With harmonic transition-state theory on RPBE//rev-vdW-DF2, we obtain for the reaction Rh(cyclo[CH2CHCHCHCHCH])* → Rh* + cyclo[CH2CHCHCHCHCH]* on Rh(211) a decadic logarithm of the forward rate coefficient in s⁻¹ at 200 °C of 6.4, a decadic logarithm of the forward rate coefficient in s⁻¹ at 300 °C of 7.5, a decadic logarithm of the forward rate coefficient in s⁻¹ at 400 °C of 8.3 and a base-10 logarithm of the per-site reverse rate constant in s⁻¹ at 300 °C and unit coverages of 8.2.
Calculations on the gas-phase electron-impact dissociative ionization SnH2(CF3) + e⁻ → CF3⁺ + SnH2 + 2e⁻ with PBE0-D3(BJ)//ωB97X-D3(BJ) (remark: not checked against measurements) yield a thermochemical reaction threshold ΔE(0 K) of 10.70 eV.
With PBEsol on HSE06 geometries, we obtain for Ti on C's site in C (Fd-3m) (charge -1, spin 1/2, about D2d symmetry, nucleus: C with 4 C at 1.53 to 1.55 Å, 4.37 Å from the atom with the most spin, mean of 8 alike) a carbon-13 contact hyperfine coupling of 5.76 MHz, an axial component b of the carbon-13 hyperfine tensor (A∥ = a + 2b) of 0.25 MHz and a N↑ − N↓ in the atom's Voronoi cell of 0.002 electrons.
With RPBE//rev-vdW-DF2, we obtain for SiFCH3(ads) → SiCH3(ads) + F(ads) on hexagonal MoSi2(10-11) (Si termination) an activation energy from the adsorbed reactant of 0.44 eV.
Calculations on a surface Si atom (bonded to 3 Si, and to O of the adsorbate; 1.9 Å below the adsorbate-free surface's top heavy atom; one of 2 alike) beside reacted Hf(OMe)4 (turned into C4H12Cl2HfO4 (with Cl2 from the slab, on Si)) on Si(100)-(2×1), with one Cl on each dimer atom (coverage 0.85 per nm²) with r2SCAN on r2SCAN+rVV10 geometries (remark: other products may be lower) yield a Bader atomic charge q(Si) in the electronic ground state of 0.78 e and a net Bader charge of the core-ionized silicon atom, core-hole charge included of -0.27 e.
Calculations on a Hf atom (bonded to 10 C and 2 Cl, and to O of the surface) of intact adsorbed HfCp2Cl2 on a-Al2O3 with OH coverage of 7.2 nm⁻² (0.90 nm⁻² coverage) with r2SCAN ΔSCF on r2SCAN+rVV10 geometries (remark: not checked against measurements; one small patch, and a learned potential made the glass; the surface is metastable, as it has a lower form; less sure for a transition metal in a compound) yield a core-level Hf 4f7/2 binding-energy shift (relative to Hf bonded to 2 Cl and 10 C in gaseous HfCp2Cl2) of -0.52 eV, an initial-state part of the Hf 4f7/2 shift (relative to Hf bonded to 2 Cl and 10 C in gaseous HfCp2Cl2) of 0.25 eV and a final-state (screening) part of the Hf 4f7/2 shift (relative to Hf bonded to 2 Cl and 10 C in gaseous HfCp2Cl2) of -0.77 eV.
With scalar-relativistic MP2, we obtain for the iridium–thallium neutral-atom pair in isolation (pair energy minus the sum of the isolated-atom energies, lowest state found) (remark: not checked against measurements; lacks spin-orbit coupling, which matters here) an energy relative to the separated atoms at R = 2.4 Å of -2.190 eV.
With r2SCAN-D4//ωB97X-D3(BJ), we obtain for gaseous NbOCl2⁻ (triplet, anion of: dichlorooxoniobium) (remark: the singlet is spin-contaminated, so the true gap may differ much; a ground state's spin is unsure) a relative electronic energy of the singlet (triplet = 0) of 0.09 eV.
Calculations on a kink in the B step (close-packed, with a triangular microfacet) on the (111) surface of Pt (Fm-3m) (unreconstructed, from the vicinal (17 19 9) surface with kinks 12.5 Å apart and terraces 8.0 Å wide, for the Pt atom with 8 neighbours within 3.32 Å) with GGA-PBEsol yield a z − z_bulk (z along the outward normal of the vicinal surface) of -0.11 Å, an average bond length change relative to bulk of -1.4 % and an εd − EF (occupied states only) of -2.72 eV.
With RPBE//r2SCAN+rVV10, we obtain for an inhibitor layer of N,N-dimethylaniline (bound by PhNMe2 → C8H10N* + ½ H2) on bare ruthenium(0001) (A = 1.57 nm² per cell) (remark: r2SCAN+rVV10 missed its lab check on layers' densities and losses) a saturation coverage, until sites run out or further molecules gain over 2.0 eV less than the first of 1.9 molecules per nm².
With LAK + Boltzmann transport with a constant relaxation time, we obtain for Ni3Sn-type AlLa3 (r2SCAN-optimized geometry) (remark: the same calculation in r2SCAN missed its lab check on Hall coefficients for a constant mean free path; a component's sign depends on the scattering that is assumed) an ordinary Hall effect (OHE) coefficient in a weak a-axis magnetic field at 295 K (negative for electrons) of 0.242 ×10⁻¹⁰ m³/C, an ordinary weak-field Hall coefficient at 295 K with the field along the c axis (negative for electron-like carriers) of -2.99 ×10⁻¹⁰ m³/C and an orientationally averaged weak-field ordinary Hall coefficient at 295 K of -0.834 ×10⁻¹⁰ m³/C.
Calculations on an adsorbed O atom on γ-TiAl(110) with Al termination with RPBE//rev-vdW-DF2 (remark: the same calculation in rev-vdW-DF2 missed its lab check) yield a formation energy referenced to gas-phase H2O and H2 of -1.49 eV.